compound, symmetry, system, method, remark, ¹⁴N isotropic hyperfine coupling constant [MHz], ¹⁴N anisotropic hyperfine constant b (A∥ = a + 2b) [MHz], e²Qq/h (¹⁴N) [MHz], net spin within the atom's Voronoi cell [electrons]
h-BN, "P6₃/mmc, #194", "beryllium-for-boron substitution complexed with an aluminum-for-boron substitution, at the measured lattice, charge 0, spin 1/2, about C1 symmetry, nucleus: N with 3 B at 1.43 to 1.47 Å, 2.4 Å from the atom with the most spin", DD-PBE0 on HSE06 geometries, -, 5.06, 2.64, 0.56, 0.044
w-AlN, -, "nitrogen self-interstitial complexed with a scandium-for-aluminum substitution, charge 0, spin 1/2, about Cs symmetry, nucleus: N with 4 Al at 1.87 to 1.91 Å, 3.01 Å from the atom with the most spin, mean of 2 alike", PBEsol on HSE06 geometries, -, 3.08, 0.81, 0.23, 0.015
wurtzite GaN, P63mc, "Mn on Ga's site next to a vacancy of Ga, charge -2, spin 3/2, about Cs symmetry, nucleus: N with 1 Mn at 1.72 Å and 2 Ga at 1.94 Å, 1.72 Å from the atom with the most spin", PBEsol on HSE06 geometries, may be spin-contaminated, -4.27, -1.67, -0.51, -0.093